TM gives AuAgBaSiSe$_{4}$ in C2, #5 (remark: doubtful: it includes the strain energy of another functional's geometry) an energy of mixing from BaAu2SiSe4 and BaAg2SiSe4 in the I222 structure of 0.451 meV/atom.